DFT results

When SrSnV2O8 (P-3m1, No. 164) (-3% (11-20) biaxial strain) is calculated with r²SCAN, the lowest optical phonon frequency at Γ (imaginary shown as negative) is -57.46 cm^-1, the mean electronic dielectric constant ε∞ is 3.490 and the orientationally averaged refractive index in the long-wavelength limit is 1.868. We ran r²SCAN on AgCu2Al (I4/mmm, No. 139) and found that its computed energy gap is 0.0 eV. We ran LDA on Sn2Sb2Te5 (P-3m1, No. 164) and found that its atomic volume is 31 Å3/atom. When Cs2NaLiS2 (P-4m2, No. 115) is calculated with GGA-PBEsol, the second-order elastic constant C13 is 17.67 GPa, the second-order elastic constant C33 is 32.45 GPa, the second-order elastic constant C44 is 11.25 GPa, the νH is 0.277, the polycrystalline longitudinal elastic wave velocity vl is 3.332 km s⁻¹ and the aggregate shear-wave velocity VS is 1.849 km s⁻¹. When Ag2HgBr2I2 (P1, No. 1) is calculated with evGW@r2SCAN, the computed Eg^dir is 3.226 eV. We ran GGA-PBEsol on CaNi4O8 (R-3m, No. 166) and found that its DOS near EF (about ±0.4 eV) is 0.614 states/eV per atom, its spin polarization near EF is 32.28 % and its largest local magnetic moment (spin contribution) is 1.234 Bohr magnetons. When RbCsI2S6 (Pm, No. 6) is calculated with HSE, the mass density is 3.118 g/cm^3, the mean nearest-neighbour distance is 2.568 Å, the a-axis lattice constant is 5.606 Å, the b-axis lattice constant is 7.367 Å, the cell length c is 8.570 Å and the conventional unit cell angle β is 91.07 °. We ran GGA-PBEsol on CdYAuGa (F-43m, No. 216) and found that its polycrystalline longitudinal elastic wave velocity vl is 3.551 km s⁻¹, its aggregate shear-wave velocity VS is 1.606 km s⁻¹ and its Debye characteristic temperature from elastic data is 198.9 K. We ran GGA-PBEsol on zinc-blende CdS (-2% axial strain in the [110] direction) and found that its strain-induced change in total energy is 1.592 meV/atom and its σ_uniaxial (tensile > 0) is -1.012 GPa. We ran MS0 on RbAlGeBr6 (P312, No. 149) and found that its atomic volume is 35 Å3/atom. When Cu3Pt (Pm-3m) is calculated with OFR2, the atomic volume is 12 Å3/atom. We ran WC on ilmenite-type NaMnCl3 and found that its largest local magnetic moment (spin contribution) is 4.373 Bohr magnetons. When NbWTi2C4 (R3m, No. 160) is calculated with AM05, the DOS near EF (about ±0.2 eV) is 0.359 states/eV per atom. When ZrMo2SiC4 (P3m1, No. 156) is calculated with HSE (remark: without LO-TO splitting), the ω_max(Γ) is 775 cm^-1. When RbAsCl3F (P1, No. 1) (-4.5% (001) biaxial strain) is calculated with GGA-PBEsol (remark: without LO-TO splitting), the ω_max(Γ) is 597 cm^-1. When SnGe (Pmna, No. 53) ([010] axis strained by +2%, remaining dimensions unchanged) is calculated with GFN1-xTB (tight binding) (remark: without LO-TO splitting), the ω_max(Γ) is 217 cm^-1. Experiment gives unstrained Mg2GeO4 (spinel, Fd-3m) a density of 4.38 g/cm³. We ran r²SCAN on gamma-Mg2GeO4 (+1.2% axial strain in the [001] direction) and found that its mass density is 4.372 g/cm^3, its mean nearest-neighbour distance is 1.865 Å, its shortest Mg–neighbor distance in the first coordination shell is 2.057 Å, its longest Mg–neighbour distance in the first coordination sphere is 2.079 Å and its mean lateral strain ε_lat is -0.330 %. We ran GGA-PBEsol on MgZn2SeTe2 (Imm2, No. 44) (applied [100]–[010] shear of +4.5%) and found that its computed energy gap is 1.5 eV. When La2PtPdP2 (P-6m2, No. 187) (-2% (0001) biaxial strain) is calculated with HSE, the atomic volume is 21 Å3/atom. When Fr2Mn2Br5Cl (Amm2, No. 38) is calculated with HSE (remark: not the ground state), the average bond length from Br to its 2 closest atoms is 2.707 Å. We ran GGA-PBEsol on Ca2BiBr (R-3m, No. 166) (+2% axial strain in the [0001] direction) (remark: without LO-TO splitting) and found that its ω_max(Γ) is 196 cm^-1. When AlGaO2Cl2 (Pmm2, No. 25) is calculated with vdW-DF3-opt1, the lowest optical phonon frequency at Γ (imaginary shown as negative) is 109.5 cm^-1. We ran GGA-PBEsol on TiPtCu2 (I4/mmm, No. 139) and found that its atomic volume is 13 Å3/atom. When Pb4Se2STe (Cmmm) is calculated with HSE, the atomic volume is 30 Å3/atom. When Zn2SnO4 (I41/amd, No. 141) (under 9 GPa pressure) is calculated with MACE-MPA-0 (machine-learned potential), the atomic volume is 11 Å3/atom. When CsK2TlCl4 (P2/m, No. 10) (+1.6% (001) biaxial strain) is calculated with MACE-MPA-0 (machine-learned potential), the strain-induced change in total energy is 1.533 meV/atom and the average of the two in-plane principal stresses (tension taken as positive) is 0.425 GPa. When Cu2MgSnSSe3 (Cm, No. 8) is calculated with MACE-MPA-0 (machine-learned potential), the atomic volume is 24 Å3/atom. We ran r²SCAN on Pb2BiNbO6 (P4/mmm, No. 123) and found that its lowest optical phonon frequency at Γ (imaginary shown as negative) is -233.6 cm^-1. When Hf3Se3S2Te (P1, No. 1) is calculated with PET-OMat-S+D3(BJ) (machine-learned potential), the atomic volume is 24 Å3/atom. We ran rVV10 on HfMoSe3Te (P3m1, No. 156) and found that its bulk modulus K is 42 GPa. We ran LDA on CsGaPH (P3m1, No. 156) and found that its me* is 0.14 m₀. When LaNi2Al3 (P6/mmm) is calculated with MACE-MPA-0 (machine-learned potential), the ΔEf is -0.6 eV atom⁻¹.